Q: What does DFT (r2SCAN) give for As2 In3 P1 (space group I-4m2)?
A: The lowest optical-branch frequency at the BZ center (negative for an imaginary mode) is 54.02 cm-1.

Task: estimate the r2SCAN+D3(BJ) result for Br14 C20 N4 (space group P-1) (at a pressure of 3 GPa) (remark: doubtful).
Answer: m<sub>h</sub>* (harmonic average over directions) 1.761 m0